crystal, system, method, remark, C_Q(⁶⁷Zn) [MHz]
amorphous InGaZnO4, "Zn atom (bonded to 4 O; 3.52 Å from the defect) at an O vacancy holding one H (charge +1; as H on metal; the missing O was bonded to 1 In, 1 Ga and 1 Zn; nearest metals Ga at 2.0 Å, Zn at 2.0 Å, In at 2.5 Å, Zn at 3.2 Å and In at 3.4 Å)", LAK on r2SCAN geometries, such values missed their lab check; a learned potential made the glass, 26.6